hexagonal La2O3, Mn incorporated on the La sublattice, charge 0, spin 2, about C1 symmetry, nucleus: La with 7 O at 2.35 to 2.73 Å, 3.38 Å from the atom with the most spin, mean of 2 alike
functional: PBEsol on HSE06 geometries
remark: hardly checked against measurements for such a metal; the isotropic part lacks core polarization
isotropic ¹³⁹La hyperfine coupling a: 5.69 MHz
axial ¹³⁹La hyperfine coupling b (A∥ = a + 2b): 0.69 MHz